First-principles data

With r2SCAN+rVV10, we obtain for the etch step (*Ge)3GeH + HBr(g) → (*Ge)3GeBr + H2(g) (HBr replacing H) on H-terminated Ge(111) (one H per surface Ge atom) (A_cell = 1.25 nm²) a Ge-Br distance at the transition state (a bond that the reaction forms) of 3.08 Å, a H-H distance at the transition state (a bond that the reaction forms) of 0.84 Å, a bromine–hydrogen separation in the transition state for the bond that breaks of 2.00 Å, a germanium–hydrogen separation in the transition state for the bond that breaks of 1.96 Å and a lower limit of the transition-state imaginary vibrational frequency of 669 cm^-1.
Calculations on the etch step (*Ge)2(*SiBr)GeBr → (*Ge)2GeBr2 + *Si (Br moving from its neighbour; once the site has reacted with 1 Br2) on bare Si0.5Ge0.5(100), with buckled dimers (p(2×2)) (1.22 nm² slab cell) with r2SCAN+rVV10 (remark: one random arrangement of the alloy; other bonds change too; the saddle covers only a later part of the step) yield a germanium-bromine distance in the transition-state geometry, for the bond that forms of 2.44 Å, a silicon-bromine distance in the transition-state geometry, for the bond that breaks of 2.94 Å and a lower limit of the imaginary vibrational frequency at the transition state of 67 cm^-1.